Computed values

Compound, Space group, Case, Theory, Result
HfZnGa2, P4/mmm, -, TM, N(E) within ~0.4 eV of EF 0.267 states/eV per atom
TiCu2, "Cmcm, orthorhombic", "(100) slab, 3.9 Å thick film", GGA-PBEsol, N(E) within ~0.4 eV of EF 1.091 states/eV per atom
tantalum carbosulfide, -, "neutral point defect V_C in a sheet, 35-atom simulation cell", HSE, N(E) within ~0.4 eV of EF 0.258 states/eV per atom
L12 Ni3Fe, Pm-3m, "Zr substituting for Fe, 1 in 8", GGA-PBEsol, N(E) within ~0.4 eV of EF 0.831 states/eV per atom; near-EF spin polarization -49.64 %; net magnetic moment of the simulation cell (spin only) 33.4 Bohr magnetons; maximum spin magnetic moment on a single atom 2.931 Bohr magnetons